Simulation summary

rhombohedral YOF (R-3m), interstitial Fe by r²SCAN with HSE06 band edges (remark: further charges may be stable) => (4+/3+) transition level above the valence band 1.10 eV
LaPaPt2Ge2 (P-3m1) by DFT-r2SCAN => Ge-site Vzz -1.92 ×10²¹ V/m², abs(CQ) for Ge 9.10 MHz, max. NQR freq. (Ge) 1.52 MHz
tetragonal CoPt9In2 (P4/mmm, No. 123) by r²SCAN + spin-orbit coupling => anisotropy constant K 0.26 MJ/m³, magnetocrystalline anisotropy (MCA) 0.31 meV per magnetic atom
hexagonal Mg3Ni2AuIn3 (P-62m, No. 189) by DFT-r2SCAN => Au-site Vzz 17.5 ×10²¹ V/m², EFG asymmetry parameter η at the Au site 0.00, abs(CQ) for Au 231 MHz, max. NQR freq. (Au) 115 MHz